DFT results

| Compound | Space group | Case | Functional | Result |
|---|---|---|---|---|
| orthorhombic Zn₅MgO₆ | C222 | under biaxial strain of +0.8% in the (010) plane | PET-OMAD-S (machine-learned potential) | average volume per atom 11.9 Å³/atom |
| monoclinic In₃AlN₃As | Pm | - | rev-vdW-DF2 | density of states within about 0.2 eV of the Fermi energy 0.104 states/eV per atom |
| Co3PdNi4 | C2/m | at 2.5 GPa | DFT-PBEsol | total magnetic moment per atom 0.99 μB per atom |
| rhombohedral Zn₂Hg₂MgTe₅ | R3m | - | DFT-HSE06 | calculated band gap E_g 1.03 eV |
| CsCdCoH6 | P312 | at 9 GPa | DFT-PBEsol | electron effective mass m* 0.86 m_e |
| tetragonal SnCa₆SiO₂ | P4/mmm | - | SG4 | bulk modulus B_0 62 GPa |
| monoclinic NbO₃ | P2₁/m | - | r²SCAN+D3(BJ) | average distance from the O site to the atoms in its nearest-neighbour shell 2.127 Å |
| tetragonal Ni₂IrTa | P4/mmm | - | HSE12s | density of states within about 0.2 eV of the Fermi energy 0.397 states/eV per atom; mean Fermi speed 2.775 10⁵ m/s; G_H 124.2 GPa; E_VRH 324.3 GPa; C11 418.4 GPa; C12 240.2 GPa |